First-principles data

compound; space group; case; theory; mean outward displacement of first-shell atoms from the defect site [Å]; maximum host-atom displacement [Å]
La2ScPt4Ga3; P-4m2; neutral Pt vacancy (site 2 of 3), 30-atom cell; DFT-r2SCAN; -0.219; 0.228
Ca3AsClBr2; P4/mmm; neutral As-on-Cl antisite, 28-atom cell; DFT-r2SCAN; 0.059; 0.059
Y6GaBi2; P-62m; neutral Y vacancy (12-fold site), 27-atom cell; DFT-r2SCAN; -0.100; 0.896
Al4NiRhIr2; P4mm; neutral Ni-on-Ir antisite defect (8-fold site), 32-atom simulation cell; DFT-r2SCAN; -0.043; 0.046
Al3NP2; P-4m2; neutral P-on-Al antisite defect (site 2 of 3), 48-atom simulation cell; DFT-r2SCAN; -0.041; 0.093
Al2Ni3PdZr2; P3m1; neutral vacant Zr site (next to 6 Al, 7 Ni and 1 Pd), 32-atom simulation cell; DFT-r2SCAN; -0.043; 0.355
TaLaCa2N4; Pmn2_1; neutral vacant La site, 32-atom simulation cell; DFT-HSE06; 0.178; 0.304
Cu2PrGe2; I4/mmm; neutral vacant Pr site, 25-atom simulation cell; DFT-PBEsol; -0.004; 0.033
Ca3SbBr3; Pm-3m; neutral Br-on-Sb antisite defect, 28-atom simulation cell; DFT-r2SCAN; 0.075; 0.099
Al5InP2As4; P3m1; neutral Al-on-In antisite defect, 48-atom simulation cell; DFT-r2SCAN; -0.134; 0.164
Ga7Ni3; Im-3m; neutral vacant Ni site, 40-atom simulation cell; DFT-r2SCAN; -0.021; 0.081
Ni3AuInBi; P3m1; neutral Ni vacancy (next to 2 Au, 3 Bi, 3 In and 6 Ni), 36-atom cell; DFT-r2SCAN; 0.007; 0.246